Calculated properties

DFT (r2SCAN) gives Ru at the Ti position (Ru$_{Ti}$) in Rb$_{2}$TiF$_{5}$ (space group P4/mmm, tetragonal) (site fraction 1/4) a density of states within about 0.4 eV of the Fermi energy of 0.264 states/eV per atom, a near-E$_{F}$ spin polarization of 82.42 %, a net spin magnetic moment per cell of 2 μB and a maximum local spin moment of 0.638 μB.